Simulation summary

## NiAl(110) with 1.1 F per nm² on its terrace, etch step *AlF2 + *F → AlF3(g) (the Al is an adatom, and takes F from the terrace), 0.92 nm² cell
transition-state theory on RPBE//r2SCAN+rVV10 results
remark: not checked against measurements; another form of the site takes a further ligand with no barrier; the products lie above the transition state
log10(k [s⁻¹]) of the activated step at 25 °C: 11.6
log10(k [s⁻¹]) of the activated step at 250 °C: 11.9
log10(k [s⁻¹]) of the activated step at 600 °C: 12.0

## trinickel silicide (Ni3Si) (space group Pm-3m), migration of the B interstitial
PBEsol on rescaled r2SCAN geometries results
remark: not checked against measurements
migration energy for three-dimensional diffusion excluding zero-point energy: 1.54 eV
activation energy for three-dimensional migration including r2SCAN zero-point energy: 1.49 eV

## slab of Si(110) whose top-layer atoms are each capped with one H, etch step (*Si)(*SiH)2Si(OH) + H2O(g) + H2O(g) → (*SiH)2Si(OH)2 + *SiH + H2O(g) (H2O breaking the Si-Si back bond, with a second H2O as the proton's relay), 1.25 nm² cell
r2SCAN+rVV10 results
ZPE correction to E_a (adsorbed state → TS): -0.06 eV
zero-point vibrational energy (ZPVE) contribution to the transition state energy relative to isolated reactants: 0.13 eV
zero-point contribution to the pre-reaction co-adsorption energy of the two molecules: 0.18 eV
zero-point correction ΔE_ZPE to the energy of reaction from isolated reactants to isolated products: -0.01 eV

## a single Rh adatom on one layer of pseudomorphic Rh on Cu(111)
transition-state theory on PBEsol results
remark: not checked against measurements; the added element's arrangement is assumed; the prefactor is assumed, and may be tenfold off; only a scale, as the barrier is under 3 kT
site-to-site jump frequency per path along the easiest direction at 100 °C: 6.7e+11 s⁻¹
site-to-site jump frequency per path along the easiest direction at 250 °C: 1.9e+12 s⁻¹
site-to-site jump frequency per path along the easiest direction at 400 °C: 3.6e+12 s⁻¹